Computed values

Calculations on a substrate-free Hf0.5Zr0.5O2 film 6 cation layers thick, cut parallel to the (001) plane of the monoclinic P21/c crystal (2×1 cell with Hf and Zr in alternating planes, unpassivated surfaces, 1 Zn replacing Hf and 1 O vacancy per 53-Å² cell, dopants in the outer cation layer at the side with the lower vacuum level before doping) with one-shot HSE06 on r²SCAN+rVV10 orbitals and geometries (remark: not checked against measurements) yield a Zn substitution energy, wurtzite ZnO in, monoclinic HfO2 out of -0.270 eV per Zn.